Calculations on the tetragonal SrMnNiAs<sub>2</sub> (100) surface in I-4m2 (slab thickness = 4.0 Å) with LDA yield a net magnetic moment μ of 0.60 μB/atom.
With PBEsol+SOC, we obtain for the TiAl3-type VPd<sub>3</sub> (100) surface (slab thickness = 3.8 Å) (remark: not the ground state) a net magnetic moment μ of 0.38 μB/atom.
With PBEsol, we obtain for the (010) surface of MoInO4 in Cmmm (10.2 Å film) (remark: doubtful: the cell isn't fully relaxed) a net magnetic moment μ of 0.13 μB/atom.
With PBEsol, we obtain for orthorhombic MgV<sub>2</sub>O<sub>5</sub> in Cmcm a net magnetic moment μ of 0.25 μB/atom.
With HISS, we obtain for the (110) surface of RuFe2Al3 in P4/mmm (6.2 Å film) (remark: doubtful: the cells may be in different spin or electronic states, so their differences needn't come from the stated change) a net magnetic moment μ of 0.80 μB/atom.
Calculations on the monoclinic CaV<sub>3</sub>O<sub>8</sub> (110) surface in C2/m (slab thickness = 9.3 Å) with HSE06 yield a net magnetic moment μ of 0.08 μB/atom.
With HSE06, we obtain for monoclinic V<sub>2</sub>Pd<sub>5</sub> in C2/c a net magnetic moment μ of 0.68 μB/atom.
Calculations on KCrS2 in P-3m1 with TPSS yield a net magnetic moment μ of 0.75 μB/atom.